DFT results

At the HSE06 ΔSCF on r2SCAN geometries level, a Zn atom (neighbours O at 1.93, 1.95, 1.98 and 2.00 Å; nearest metal Ga at 2.72 Å) in amorphous InGaZnO4 with a low mass density of 5.53 g cm⁻³ (sample 7, generated by quenching, no defect introduced) (remark: not checked against measurements; a learned potential made the glass) shows a Zn 2p core-level binding energy shift relative to the Zn average in the defect-free film of 0.04 eV.